First-principles data

compound, symmetry, case, method, remark, result
Hf4Zr2C3N3, C2/m, -, DFT (r2SCAN), -, electronic density of states near the Fermi level (within about 0.4 eV) 0.256 states/eV per atom
TiMoS4, P-6m2, -, optB88-vdW, doubtful, electronic density of states near the Fermi level (within about 0.4 eV) 0.225 states/eV per atom
AgAl intermetallic, R-3m, "neutral Ag antisite on the Al site, 32-atom supercell", DFT (LDA), -, electronic density of states near the Fermi level (within about 0.4 eV) 0.333 states/eV per atom
GeSi3C3Sn, P3m1, "neutral Si vacancy defect (next to 4 C), 32-atom supercell", GFN1-xTB (tight binding), -, electronic density of states near the Fermi level (within about 0.4 eV) 0.204 states/eV per atom
zirconium tungsten carbide (ZrWC), P3m1, "Hf atom occupying a Zr lattice site, 1 of 9 replaced", revTPSS, -, electronic density of states near the Fermi level (within about 0.4 eV) 0.545 states/eV per atom
ordered InP0.5Sb0.5, R3m, "neutral Sb vacancy defect, 28-atom supercell", WC, -, electronic density of states near the Fermi level (within about 0.4 eV) 0.141 states/eV per atom
tantalum titanium carbide (Ta3TiC4), Cmmm, "neutral Ta vacancy defect (site 1 of 2), 32-atom supercell", DFT (r2SCAN), -, electronic density of states near the Fermi level (within about 0.4 eV) 0.222 states/eV per atom
VOCl, -, "neutral vanadium vacancy defect in a sheet, 24-atom supercell", DFT-PBEsol, -, electronic density of states near the Fermi level (within about 0.4 eV) 0.682 states/eV per atom; spin polarisation in the vicinity of the Fermi level 96.63 %; net spin magnetization integrated over the cell 11 μ_B; highest spin magnetic moment among all atomic sites 1.225 μ_B
Li3Ag3Sn2 intermetallic, Pmmm, "Cd atom occupying a Li lattice site (next to 6 Ag, 2 Li and 4 Sn), 1 of 12 replaced", DFT-PBE, -, electronic density of states near the Fermi level (within about 0.4 eV) 0.298 states/eV per atom
titanium niobium tantalum carbide (TiNb2TaC4), P2/m, -, r²SCAN+D3(BJ)-ATM+SOC, -, electronic density of states near the Fermi level (within about 0.4 eV) 0.324 states/eV per atom
In2NAs, P3m1, -, PBE+D3, -, electronic density of states near the Fermi level (within about 0.4 eV) 0.179 states/eV per atom
Si2CGe, R3m, "Sb atom occupying a Si lattice site (3-fold site), x_Sb = 7.14%", GFN1-xTB (tight binding), -, electronic density of states near the Fermi level (within about 0.4 eV) 0.132 states/eV per atom